Simulation summary

Q: What does PBEsol give for TiGe in Cmcm?
A: The D(E) averaged from about 0.4 eV below to about 0.4 eV above E$_F$ is 0.656 states/eV per atom and the maximum phonon frequency at Γ (simulation cell) is 320.3 cm⁻¹.

Task: estimate the vdW-DF-cx result for Cu$_3$PdHg$_2$ in P$\bar{3}$m1.
Answer: D(E) averaged from about 0.4 eV below to about 0.4 eV above E$_F$ 0.318 states/eV per atom

Task: estimate the PBEsol result for Ba₄Mg₂CuAuSn₄ in Imm2, #44.
Answer: D(E) averaged from about 0.4 eV below to about 0.4 eV above E$_F$ 0.776 states/eV per atom

Q: What does LDA give for AlNiCo$_2$Nb$_2$ in P2/m?
A: The D(E) averaged from about 0.4 eV below to about 0.4 eV above E$_F$ is 0.889 states/eV per atom.

Task: estimate the PBEsol result for Zn$_2$PdNiRh$_2$Ca$_4$ in Cm.
Answer: D(E) averaged from about 0.4 eV below to about 0.4 eV above E$_F$ 0.471 states/eV per atom, VRH shear modulus G 32.31 GPa, Young's modulus E in the Hill approximation 84.92 GPa, maximum phonon frequency at Γ (simulation cell) 238.7 cm⁻¹, energy relative to the composition-weighted average of Ca$_2$RhPdZn and Ca$_2$RhNiZn in their Imm2 forms 3.705 meV per atom and Poisson's ratio from the Hill-averaged bulk and shear moduli 0.314

Task: estimate the LAK result for SnGe7C4 in P3m1 (-0.5% uniaxial strain along [11-20]).
Answer: D(E) averaged from about 0.4 eV below to about 0.4 eV above E$_F$ 0.128 states/eV per atom

Task: estimate the PBEsol result for Sc$_2$Te$_2$S in C2/c.
Answer: D(E) averaged from about 0.4 eV below to about 0.4 eV above E$_F$ 0.139 states/eV per atom, maximum phonon frequency at Γ (simulation cell) 288.7 cm⁻¹ and energy relative to the composition-weighted average of Sc$_2$S$_3$ and Sc$_2$Te$_3$ in their C2/c forms 51.34 meV per atom

Task: estimate the HSE06+D3(BJ) result for NbWS$_2$Se$_2$ in Amm2.
Answer: D(E) averaged from about 0.4 eV below to about 0.4 eV above E$_F$ 0.376 states/eV per atom